Simulation summary

HISS gives complex of one oxygen vacancy and 2 hydrogen atoms near the a-Al2O3/a-InGaZnO4 interface (2.0 Å into the amorphous Al2O3 from interface 1) (remark: one site in one model; the passivant doesn't stay bonded at the defect; includes a wider rearrangement of the stack; an unsure charge correction; its depth differs with its charge; the same calculation in HSE06 missed its lab check) a thermodynamic charge-state transition energy (+4/+2) measured from the valence band top of amorphous InGaZnO4 of 3.31 eV.
TASK predicts that H interstitial near the interface of noncrystalline SiO2 on noncrystalline InGaZnO4 (model 2) (0.9 Å into the amorphous SiO2 from interface 2, bonded to 1 O at charge +1, bonded to 1 Zn at charge -1) (remark: one site in one model; one charge is only metastable; its depth differs with its charge; the same calculation in HSE06 missed its lab check) has a thermodynamic charge-state transition energy (+1/0) measured from the valence band top of amorphous InGaZnO4 of 4.35 eV.
r2SCAN predicts that H interstitial near the amorphous HfO2/amorphous InGaZnO4 interface (1.0 Å into the amorphous InGaZnO4 from interface 2, bonded to 1 O at charge +1, bonded to 1 Hf + 1 In at charge -1) (remark: one site in one model; one charge is only metastable; includes a wider rearrangement of the stack; the same calculation in HSE06 missed its lab check) has a thermodynamic charge-state transition energy (+1/-1) measured from the valence band top of amorphous InGaZnO4 of 3.04 eV.